{"compound": "amorphous SiO2 with 1.4 free OH per nm²", "system": "etch step (*O)SiF3 + H2O(g) → *OH + SiF3(OH)(g) (H2O breaking the last Si-O back bond; once the site has reacted with 2 HF), at the Si that starts bonded to F at 1.56, F at 1.57, F at 1.58 and O at 1.59 Å, whose 1.59 Å bond breaks, 1.45 nm² cell", "method": "r2SCAN+rVV10", "remark": "one patch of a glass that a learned potential made; one site of one small amorphous model; the surface is metastable, as it has a lower form", "calculated initial thin-slab band gap including surface states [eV]": 5.65, "calculated thin-slab bandgap (transition state, surface states included) [eV]": 5.76, "calculated thin-slab E_gap incl. surface states after reaction and desorption of any volatile product [eV]": 5.63}